Simulation summary

Calculations on Zn on Si's site in 4H-SiC in P63mc (4H polytype, hexagonal (h) Si site, charge -2) with r2SCAN + T-matrix (remark: not checked against measurements; the defect's scattering is probably a little low; a weak resonance can come from the cell's size) yield a resonant frequency of phonon–defect scattering of 5.4 THz.